Computed values

- reaction C5H6* → C5H5* + H* on the Ru(10-11) surface: rev-vdW-DF2 (remark: not checked against measurements) reaction energy at infinite separation of the adsorbed species -0.66 eV
- the reaction CH3Cl* → CH3* + Cl* on Si/Ti-terminated C54-TiSi2(131) (axes a < b < c): optB88-vdW//rev-vdW-DF2 (remark: not checked against measurements) reaction energy at infinite separation of the adsorbed species -1.84 eV
- the reaction SiH* → H* + Si* on Mo(110) precovered with 7.1 SiCl per nm², 1.12 nm² cell: optB88-vdW//rev-vdW-DF2 (remark: not checked against measurements) reaction energy at infinite separation of the adsorbed species 0.72 eV
- surface reaction CHCHCHCCO_ads → CHCHCH_ads + CCO_ads over Cu(111): RPBE//rev-vdW-DF2 (remark: not checked against measurements) reaction energy at infinite separation of the adsorbed species 0.18 eV
- silicon-rich amorphous SiN:H network in which H makes up 13% of the atoms (Si₅₂N₅₆H₁₆ cell), reaction Si-H + HF → Si-F + H2 of one molecule with one Si-H bond, at one 1.48 Å bond picked as typical, with the attacked Si bonded to 1 H, 2 N and 1 Si, and the leaving H to 1 Si: r²SCAN+rVV10 (remark: this method missed its lab check on reaction energies; the glass is a bond-switching model) reaction energy ΔE (from the isolated molecule and bare glass, byproduct released as gas, negative if favorable) -1.35 eV
- SiH₃F(ads) → SiH₂F(ads) + H(ads) on Si-terminated tetragonal MoSi₂(112): optB88-vdW//rev-vdW-DF2 (remark: not checked against measurements) reaction energy at infinite separation of the adsorbed species -1.02 eV
- the reaction Al(C2H5)3I* + TaI4* → Al(C2H5)2I* + Ta(C2H5)I4* on Al-terminated Al3Ta(110): RPBE//rev-vdW-DF2 (remark: this method puts whole depositions too far uphill) reaction energy at infinite separation of the adsorbed species 0.88 eV
- the reaction Mo((CH3)3CNH)((CH3)3CN)(NH)* → Mo((CH3)3CN)(NH)* + (CH3)3CNH* on Mo/N-terminated β-Mo2N(001): RPBE//rev-vdW-DF2 (remark: this method puts whole depositions too far uphill; the program warned about an electronic state) reaction energy at infinite separation of the adsorbed species 0.16 eV
- amorphous SiO₂ with 4.1×10¹⁴ OH/cm², reaction C4H7O2* + H* → nPrCOOH at a full inhibitor layer of butanoic acid (bound by nPrCOOH + OH* → C4H7O2* + H2O; 3.4 per nm²), surface cell area 1.45 nm²: r²SCAN+rVV10 (remark: this method missed its lab check on layers' densities and losses; one patch of a glass that a learned potential made; the slab has a lower form) reaction energy to the separated products 1.61 eV
- the reaction Ir(cyclo[CCH2CH2CHCHCH2CH2CH])* → Ir* + cyclo[CCH2CH2CHCHCH2CH2CH]* on Ir(111): r²SCAN+rVV10//rev-vdW-DF2 (remark: this method puts whole depositions too far uphill) reaction energy at infinite separation of the adsorbed species 1.20 eV
- Cl-transfer step from adsorbed WOCl₄ to the W(110) surface, WOCl₄* → WOCl₃* + Cl*: RPBE//rev-vdW-DF2 (remark: this method puts whole depositions too far uphill) reaction energy at infinite separation of the adsorbed species -1.40 eV
- Si₂H₆* → SiH₃SiH₂* + H* on the Si-terminated Mo₃Si(110) surface: optB88-vdW//rev-vdW-DF2 (remark: not checked against measurements; an adsorbate has partly split) reaction energy at infinite separation of the adsorbed species -0.28 eV
- amorphous HfO₂ with 6.7×10¹⁴ OH/cm², reaction O-H* + Hf(MeCp)2Me2 → O-Hf(MeCp)2Me* + CH4 (Hf(MeCp)2Me2 = dimethylbis(methylcyclopentadienyl)hafnium) at a full inhibitor layer of (dimethylamino)trimethylsilane (bound by SiMe3(NMe2) + H* → SiC3H9* + C2H7N; 2.5 per nm²), surface cell area 1.19 nm²: optB88-vdW//r²SCAN+rVV10 (remark: not checked against measurements; a surface atom is drawn up, over an unknown barrier; one patch of a glass that a learned potential made) reaction energy with the products still adsorbed, referenced to the separated reactants -1.51 eV, reaction energy including product desorption, relative to the separated reactants -1.19 eV
- reaction HMe-amd* → Me-amd* + H* on Sc/Si-terminated ScSi(010) (axes c < a < b), HMe-amd: N,N'-dimethylacetamidine, Me-amd: N,N'-dimethylacetamidinate: optB88-vdW//rev-vdW-DF2 (remark: not checked against measurements; the program warned about an electronic state) reaction energy at infinite separation of the adsorbed species -1.32 eV
- reaction AlCpCl2* → AlCl2* + (Cp)* on Al-terminated θ-CuAl2(001): optB88-vdW//rev-vdW-DF2 (remark: this method puts whole depositions too far uphill) reaction energy at infinite separation of the adsorbed species -0.07 eV
- pristine TiN(100), reaction BuCCH → C6H10* (in which its C bonds to the surface's N; BuCCH = 1-hexyne), surface cell area 1.16 nm²: r²SCAN+rVV10 (remark: not checked against measurements) reaction energy with the products still adsorbed, referenced to the separated reactants -1.01 eV